RPBE//rev-vdW-DF2 gives the reaction Ru(cymene)(chd)* → Ru(cymene)* + chd* on Ru(0001) precovered with 5.7 NH per nm² (1.59 nm² cell, chd: 1,3-cyclohexadiene, cymene: p-cymene) (remark: the barrier may be too high, as the path starts above the reactants' lowest state; the clean surface's value is doubtful; it binds differently on the clean surface) a ΔETS relative to the clean surface (gas-phase reference for both) of 2.06 eV. RPBE//rev-vdW-DF2 predicts that the surface reaction CH3OH* → CH3* + OH* on Ir(211) precovered with 1.6 (EtCp)/nm² (supercell area of 1.82 nm²) (remark: the clean surface's cell may differ in width) has a ΔETS relative to the clean surface (gas-phase reference for both) of 0.19 eV. r2SCAN+rVV10//rev-vdW-DF2 gives the reaction MoCp(CO)2(NO)* + O* → Mo(CO)2(NO)* + cyclo[CH(O)CHCHCHCH]* on Mo(110) precovered with 4.6 O per nm² (supercell area of 1.75 nm²) (remark: the same calculation in rev-vdW-DF2 missed its lab check on clean surfaces' barriers; the clean surface's value is doubtful; only an estimate, as no saddle converged; the clean surface's cell may differ in width; further bonds break past the saddle) a ΔETS relative to the clean surface (gas-phase reference for both) of -0.17 eV. optB88-vdW//rev-vdW-DF2 gives the splitting of surface-bound HCOOH into surface-bound HCOO and H on the rhodium (111) surface already carrying 1.9 ethylcyclopentadienyl ligands per square nanometer (supercell area of 1.57 nm²) (remark: the same calculation in rev-vdW-DF2 missed its lab check on clean surfaces' barriers; the clean surface's cell may differ in width) a ΔETS relative to the clean surface (gas-phase reference for both) of -0.20 eV.